{"compound": "Mn₂FeO₆", "space_group": "P4̄2₁m", "method": "r2SCAN+U", "magnetic moment [μ_B/atom]": 0.4}
{"compound": "LaReSi", "space_group": "P4/nmm", "method": "GGA-PBE", "magnetic moment [μ_B/atom]": 0.0}
{"compound": "NaCoPO₄", "space_group": "Pc", "method": "GGA-PBE", "magnetic moment [μ_B/atom]": 0.0}
{"compound": "Na₂PtC₂", "space_group": "P3̄m1", "method": "r2SCAN meta-GGA", "magnetic moment [μ_B/atom]": 0.0}
{"compound": "stannite Cu₂MgSnS₄", "method": "r2SCAN+rVV10", "magnetic moment [μ_B/atom]": 0.0}
{"compound": "LiSnS₂", "space_group": "R3̄m", "method": "r2SCAN meta-GGA", "magnetic moment [μ_B/atom]": 0.0}
{"compound": "Tl₁₀SeI₈", "space_group": "P31m", "method": "GGA-PBE", "magnetic moment [μ_B/atom]": 0.0}
{"compound": "LiFeTcI₆", "space_group": "C2", "method": "r2SCAN meta-GGA", "magnetic moment [μ_B/atom]": 0.0}
{"compound": "PbCl4", "space_group": "P-6m2", "method": "GGA-PBE", "magnetic moment [μ_B/atom]": 0.0}
{"compound": "Hf₃Nb₂Ga₄", "space_group": "P6₃/mcm", "method": "r2SCAN meta-GGA", "magnetic moment [μ_B/atom]": 0.0}
{"compound": "Ba₂Fe₂O₅", "space_group": "Ama2", "method": "r2SCAN+U", "magnetic moment [μ_B/atom]": 0.0}
{"compound": "cryolite-type Na₃MnF₆", "method": "r2SCAN+U", "remark": "the magnetic order is undecided", "magnetic moment [μ_B/atom]": 0.4}
{"compound": "NaTm(SO₄)₂", "space_group": "P2₁/m", "method": "r2SCAN meta-GGA", "remark": "4f moments left out", "magnetic moment [μ_B/atom]": 0.0}
{"compound": "RbNaNi₂F₆", "space_group": "P4/mmm", "method": "r2SCAN+rVV10", "magnetic moment [μ_B/atom]": 0.0}
{"compound": "Ca₂EuUN₄", "space_group": "I4/mmm", "method": "r2SCAN meta-GGA", "remark": "the magnetic order is undecided", "magnetic moment [μ_B/atom]": 0.9}
{"compound": "Ru2MnSn", "space_group": "Fm-3m", "method": "r2SCAN meta-GGA", "magnetic moment [μ_B/atom]": 0.0}
{"compound": "AgIrO₂", "space_group": "R3̄m", "method": "HSE06 hybrid DFT", "magnetic moment [μ_B/atom]": 0.0}
{"compound": "Ca₂SiSe₄", "space_group": "Pnma", "method": "r2SCAN meta-GGA", "magnetic moment [μ_B/atom]": 0.0}
{"compound": "U₃BC₃", "space_group": "P4/nmm", "method": "r2SCAN meta-GGA", "magnetic moment [μ_B/atom]": 0.1}
{"compound": "HfGeS", "space_group": "I4/mmm", "method": "r2SCAN meta-GGA", "magnetic moment [μ_B/atom]": 0.0}
{"compound": "In₂Te₃", "space_group": "C2/m", "method": "r2SCAN+rVV10", "magnetic moment [μ_B/atom]": 0.0}
{"compound": "RuAs2", "space_group": "Fm-3m", "method": "r2SCAN meta-GGA", "magnetic moment [μ_B/atom]": 0.0}
{"compound": "Ir2TiSi", "space_group": "P63/mmc", "method": "r2SCAN meta-GGA", "magnetic moment [μ_B/atom]": 0.0}
{"compound": "TcBr₃", "space_group": "Fddd", "method": "r2SCAN+rVV10", "magnetic moment [μ_B/atom]": 0.5}
{"compound": "CPNF₂", "space_group": "P2₁/m", "method": "r2SCAN+rVV10", "magnetic moment [μ_B/atom]": 0.0}
{"compound": "PuGa₂Al₂", "space_group": "I4/mmm", "method": "GGA-PBE", "magnetic moment [μ_B/atom]": 0.0}
{"compound": "Nb₂Be₁₇", "space_group": "R3̄m", "method": "r2SCAN meta-GGA", "magnetic moment [μ_B/atom]": 0.0}
{"compound": "SrLaTiMoO₆", "space_group": "P2₁", "method": "r2SCAN meta-GGA", "magnetic moment [μ_B/atom]": 0.0}
{"compound": "HgInAlTe₄", "space_group": "I4̄", "method": "HSE06+D3", "magnetic moment [μ_B/atom]": 0.0}
{"compound": "BiCuI₄", "space_group": "Imma", "method": "HSE06+D3", "magnetic moment [μ_B/atom]": 0.0}
{"compound": "NiH2F4", "space_group": "Fdd2", "method": "HSE06 hybrid DFT", "magnetic moment [μ_B/atom]": 0.0}
{"compound": "OsOF3", "space_group": "P42/mnm", "method": "r2SCAN+rVV10", "magnetic moment [μ_B/atom]": 0.0}